Calculations on TaNi3Pd2 (Cmmm) with r²SCAN yield a mean Bader basin volume (Ta) of 12.4 Å³, a mean Bader basin volume (Ni) of 11.6 Å³ and a mean Bader basin volume (Pd) of 15.5 Å³.
Calculations on YbP5 (P21) with r²SCAN yield a mean Bader basin volume (Yb) of 15.7 Å³ and a mean Bader basin volume (P) of 20.9 Å³.
With r2SCAN+rVV10, we obtain for C10H16BrN3 (Cc) a mean Bader basin volume (C) of 9.7 Å³, a mean Bader basin volume (H) of 5.7 Å³, a mean Bader basin volume (N) of 15.8 Å³ and a mean Bader basin volume (Br) of 43.4 Å³.
With r²SCAN, we obtain for Mg2PtCu (Fm-3m) a mean Bader basin volume (Mg) of 5.4 Å³, a mean Bader basin volume (Pt) of 31.6 Å³ and a mean Bader basin volume (Cu) of 18.9 Å³.
With r²SCAN, we obtain for Mo2Cr4Al3C3 (C2/c) a mean Bader basin volume (Mo) of 15.7 Å³, a mean Bader basin volume (Cr) of 11.1 Å³, a mean Bader basin volume (Al) of 12.7 Å³ and a mean Bader basin volume (C) of 9.4 Å³.
Calculations on LaAuZn (P-6m2) with r²SCAN yield a mean Bader basin volume (La) of 22.5 Å³, a mean Bader basin volume (Au) of 28.3 Å³ and a mean Bader basin volume (Zn) of 19.3 Å³.
With r²SCAN, we obtain for Rb3Ho2TmO6 (C2/m) a mean Bader basin volume (Rb) of 22.5 Å³, a mean Bader basin volume (Ho) of 13.4 Å³, a mean Bader basin volume (Tm) of 12.7 Å³ and a mean Bader basin volume (O) of 15.5 Å³.
Calculations on La2CuZn5 (Cmcm) with r²SCAN yield a mean Bader basin volume (La) of 23.3 Å³, a mean Bader basin volume (Cu) of 22.2 Å³ and a mean Bader basin volume (Zn) of 18.6 Å³.
With r²SCAN, we obtain for MgIr2B2 (Fddd) a mean Bader basin volume (Mg) of 6.4 Å³, a mean Bader basin volume (Ir) of 22.6 Å³ and a mean Bader basin volume (B) of 8.5 Å³.
Calculations on SrPdAuSi2 (I-4m2) with r²SCAN yield a mean Bader basin volume (Sr) of 17.3 Å³, a mean Bader basin volume (Pd) of 20.3 Å³, a mean Bader basin volume (Au) of 23.3 Å³ and a mean Bader basin volume (Si) of 17.3 Å³.
Calculations on LaCrS3 (Pnma) with r²SCAN yield a mean Bader basin volume (La) of 19.7 Å³, a mean Bader basin volume (Cr) of 9.9 Å³ and a mean Bader basin volume (S) of 23.2 Å³.
With r²SCAN, we obtain for ordered MnGa0.5Al0.5 (P4/mmm) a mean Bader basin volume (Mn) of 13.9 Å³, a mean Bader basin volume (Ga) of 17.0 Å³ and a mean Bader basin volume (Al) of 11.0 Å³.
With r²SCAN, we obtain for YScAg2 (Fm-3m) a mean Bader basin volume (Y) of 16.2 Å³, a mean Bader basin volume (Sc) of 13.2 Å³ and a mean Bader basin volume (Ag) of 29.2 Å³.
With r²SCAN, we obtain for KBe2F5 (C2) a mean Bader basin volume (K) of 20.3 Å³, a mean Bader basin volume (Be) of 1.3 Å³ and a mean Bader basin volume (F) of 16.1 Å³.
Calculations on LaYCrN4 (P21/m) with r²SCAN yield a mean Bader basin volume (La) of 19.5 Å³, a mean Bader basin volume (Y) of 13.0 Å³, a mean Bader basin volume (Cr) of 7.2 Å³ and a mean Bader basin volume (N) of 15.3 Å³.
Calculations on Sc4Hf2Zr (Immm) with r²SCAN yield a mean Bader basin volume (Sc) of 19.3 Å³, a mean Bader basin volume (Hf) of 34.2 Å³ and a mean Bader basin volume (Zr) of 20.1 Å³.
Calculations on Na3LiZnTeO6 (C2) with r²SCAN yield a mean Bader basin volume (Na) of 7.7 Å³, a mean Bader basin volume (Li) of 3.1 Å³, a mean Bader basin volume (Zn) of 9.1 Å³, a mean Bader basin volume (Te) of 8.6 Å³ and a mean Bader basin volume (O) of 14.4 Å³.
With r²SCAN, we obtain for CaBi2F8 (I4/mmm) a mean Bader basin volume (Ca) of 11.6 Å³, a mean Bader basin volume (Bi) of 16.6 Å³ and a mean Bader basin volume (F) of 15.3 Å³.
With r2SCAN+rVV10, we obtain for LiCaBrCl2 (P21/m) a mean Bader basin volume (Li) of 3.9 Å³, a mean Bader basin volume (Ca) of 13.5 Å³, a mean Bader basin volume (Br) of 39.0 Å³ and a mean Bader basin volume (Cl) of 34.1 Å³.
Calculations on C24H12Cl4O8S8 (C2/m) with r2SCAN+rVV10 yield a mean Bader basin volume (C) of 9.5 Å³, a mean Bader basin volume (H) of 4.0 Å³, a mean Bader basin volume (O) of 16.0 Å³, a mean Bader basin volume (S) of 22.4 Å³ and a mean Bader basin volume (Cl) of 28.6 Å³.
With r²SCAN, we obtain for Ba2Sr3Nb10O30 (P1) a mean Bader basin volume (Ba) of 23.4 Å³, a mean Bader basin volume (Sr) of 16.1 Å³, a mean Bader basin volume (Nb) of 9.1 Å³ and a mean Bader basin volume (O) of 14.4 Å³.
With r²SCAN, we obtain for Pd7P3 (R-3) a mean Bader basin volume (Pd) of 15.5 Å³ and a mean Bader basin volume (P) of 13.0 Å³.
With r2SCAN+rVV10, we obtain for HfBi4 (P4/mcc) a mean Bader basin volume (Hf) of 16.5 Å³ and a mean Bader basin volume (Bi) of 33.7 Å³.
Calculations on GdI3 (gadolinium triiodide) (C2/m) with r2SCAN+rVV10 yield a mean Bader basin volume (Gd) of 18.1 Å³ and a mean Bader basin volume (I) of 51.1 Å³.
With r²SCAN, we obtain for LiLu(CN2)2 (Pbcn) a mean Bader basin volume (Li) of 3.7 Å³, a mean Bader basin volume (Lu) of 12.3 Å³, a mean Bader basin volume (C) of 6.6 Å³ and a mean Bader basin volume (N) of 17.7 Å³.
Calculations on C12H12Br2CdN2 (C2/c) with r2SCAN+rVV10 yield a mean Bader basin volume (N) of 14.1 Å³, a mean Bader basin volume (H) of 6.3 Å³, a mean Bader basin volume (Cd) of 16.5 Å³, a mean Bader basin volume (C) of 10.0 Å³ and a mean Bader basin volume (Br) of 39.2 Å³.
Calculations on W2O2Te3Se4Cl8 (Cc) with r2SCAN+U+rVV10 yield a mean Bader basin volume (W) of 11.3 Å³, a mean Bader basin volume (O) of 13.9 Å³, a mean Bader basin volume (Te) of 27.8 Å³, a mean Bader basin volume (Se) of 30.9 Å³ and a mean Bader basin volume (Cl) of 29.0 Å³.
Calculations on ScHf2Zn2 (Cmcm) with r²SCAN yield a mean Bader basin volume (Sc) of 12.4 Å³, a mean Bader basin volume (Hf) of 20.1 Å³ and a mean Bader basin volume (Zn) of 21.0 Å³.
With r²SCAN, we obtain for HfNi15Al4 (P4/mmm) a mean Bader basin volume (Hf) of 11.6 Å³, a mean Bader basin volume (Ni) of 12.9 Å³ and a mean Bader basin volume (Al) of 5.1 Å³.
Calculations on Tl2Mg(SeO4)2·6H2O (P21/c) with r²SCAN yield a mean Bader basin volume (Tl) of 31.5 Å³, a mean Bader basin volume (Mg) of 4.6 Å³, a mean Bader basin volume (H) of 1.7 Å³, a mean Bader basin volume (Se) of 8.7 Å³ and a mean Bader basin volume (O) of 17.7 Å³.
With r2SCAN+rVV10, we obtain for La2ICl5 (Pm) a mean Bader basin volume (La) of 20.1 Å³, a mean Bader basin volume (I) of 42.0 Å³ and a mean Bader basin volume (Cl) of 27.7 Å³.
With r²SCAN, we obtain for Hf2Ni9Al (P4/mmm) a mean Bader basin volume (Hf) of 11.8 Å³, a mean Bader basin volume (Ni) of 12.8 Å³ and a mean Bader basin volume (Al) of 5.3 Å³.